Calculated properties

r2SCAN meta-GGA gives tetragonal Zr5VFe4 (P4/mmm) a nearest neighbours (Zr–Fe) of 2.74 Å and a nearest neighbours (Zr–V) of 2.90 Å.
r2SCAN meta-GGA predicts that SrMg3Ag2 (C2/m) has a nearest neighbours (Ag–Ag) of 2.70 Å, a nearest neighbours (Mg–Ag) of 2.76 Å and a nearest neighbours (Sr–Ag) of 3.47 Å.
r2SCAN meta-GGA gives ScInIrO6 (P-31c) a nearest neighbours (Ir–O) of 1.93 Å, a nearest neighbours (Sc–O) of 2.08 Å and a nearest neighbours (In–O) of 2.19 Å.
r2SCAN+rVV10 predicts that monoclinic K3PmEr2Te6 (C2/m) has a nearest neighbours (Er–Te) of 3.07 Å, a nearest neighbours (Pm–Te) of 3.15 Å and a nearest neighbours (K–Te) of 3.44 Å.